Calculated properties

[r2SCAN, of the electrons alone, at long wavelengths] scheelite-type ScVO4 (I41/a): n_max − n_min = 0.166, refractive index = 2.352
[r2SCANh, of the electrons alone, at long wavelengths] Ba5O10Ta2 (No. 36): n_max − n_min = 0.053, refractive index = 1.945
[HSE06, on the structure from r2SCAN, of the electrons alone, at long wavelengths] Ba5Nb3O13 (No. 176): n_max − n_min = 0.012, refractive index = 1.757
[r2SCAN0, of the electrons alone, at long wavelengths] CaLu2O4 (No. 62): n_max − n_min = 0.050, refractive index = 1.900
[r2SCAN, of the electrons alone, at long wavelengths] SbAsTe3 (C2/m): n_max − n_min = 2.134, refractive index = 5.813
[r2SCANh, of the electrons alone, at long wavelengths] Al2SbP (I-42d): n_max − n_min = 0.005, refractive index = 2.944
[r2SCAN, of the electrons alone, at long wavelengths] MgGa2SnN4 (Pmn21): n_max − n_min = 0.043, refractive index = 2.363
[r2SCAN, of the electrons alone, at long wavelengths] AlO3Sc (No. 148): n_max − n_min = 0.051, refractive index = 1.960
[HSE06, on the structure from r2SCAN+U, of the electrons alone, at long wavelengths] Ba3Mo2O7 (No. 139): n_max − n_min = 0.098, refractive index = 2.428
[HSE06, of the electrons alone, at long wavelengths] monoclinic ZrO2 (P21/c): n_max − n_min = 0.082, refractive index = 2.125 [measured: size of the birefringence = 0.07 (baddeleyite, greatest minus least index), refractive index = 2.19 (baddeleyite, at 589 nm, single value)]
[PBE0, of the electrons alone, at long wavelengths] BBeLiO3 (No. 14): n_max − n_min = 0.024, refractive index = 1.633
[r2SCANh, of the electrons alone, at long wavelengths] BaO6SrTi2 (No. 99): n_max − n_min = 0.086, refractive index = 2.262 [measured: Ba0.5Sr0.5TiO3 (alloy, Pm-3m): refractive index = 2.37 (film, at 600 nm, 298 K)]
[HSE06, of the electrons alone, at long wavelengths] orthorhombic O3SrZr (No. 62): n_max − n_min = 0.008, refractive index = 2.003
[r2SCANh, of the electrons alone, at long wavelengths] monoclinic LaO4Ta: n_max − n_min = 0.045, refractive index = 2.114
[r2SCAN, of the electrons alone, at long wavelengths] BaMgO2 (P3121): n_max − n_min = 0.021, refractive index = 1.844
[r2SCAN, of the electrons alone, at long wavelengths] LiSiBO4 (I-4): n_max − n_min = 0.010, refractive index = 1.618
[PBE0, of the electrons alone, at long wavelengths] BaLu2O4 (No. 63): n_max − n_min = 0.063, refractive index = 1.959
[HSE06, on the structure from r2SCAN, of the electrons alone, at long wavelengths] Ca3Fe2O12SiZr2 (No. 142): n_max − n_min = 0.008, refractive index = 1.940
[HSE06, on the structure from r2SCAN+U, of the electrons alone, at long wavelengths] AsMnO4 (No. 14): n_max − n_min = 0.115, refractive index = 1.954
[r2SCANh, of the electrons alone, at long wavelengths] Ba8In8O19 (Cm): n_max − n_min = 0.057, refractive index = 2.035
[r2SCAN, of the electrons alone, at long wavelengths] wurtzstannite CdCu2GeS4: n_max − n_min = 0.129, refractive index = 2.802
[HSE06, on the structure from r2SCAN+U, of the electrons alone, at long wavelengths] brannerite-type CuO6V2 (No. 12): n_max − n_min = 0.191, refractive index = 2.272
[HSE06, on the structure from r2SCAN, of the electrons alone, at long wavelengths] Gd3O24Y13 (No. 1): n_max − n_min = 0.001, refractive index = 1.894
[r2SCAN, of the electrons alone, at long wavelengths] Cd3O(OH)4 (P-3m1): n_max − n_min = 0.200, refractive index = 1.917
[HSEsol, of the electrons alone, at long wavelengths] CdMg3S4 (No. 215): n_max − n_min = 0.000, refractive index = 2.035
[r2SCAN, of the electrons alone, at long wavelengths] Bi4Cu3La3 (No. 220): n_max − n_min = 0.000, refractive index = 5.042
[r2SCANh, of the electrons alone, at long wavelengths] Ga2SiTe (No. 122): n_max − n_min = 0.031, refractive index = 3.379
[HSE06, of the electrons alone, at long wavelengths] Ti3GeO8 (P2/m): n_max − n_min = 0.249, refractive index = 2.326
[r2SCAN, of the electrons alone, at long wavelengths] N8Si6Sr (No. 44): n_max − n_min = 0.054, refractive index = 2.072
[r2SCAN, of the electrons alone, at long wavelengths] AsKSn (No. 186): n_max − n_min = 0.665, refractive index = 2.969
[r2SCAN, of the electrons alone, at long wavelengths] N2NbO2Ta (No. 4): n_max − n_min = 0.303, refractive index = 2.941
[r2SCANh, of the electrons alone, at long wavelengths] K2O7W2 (No. 14): n_max − n_min = 0.232, refractive index = 1.904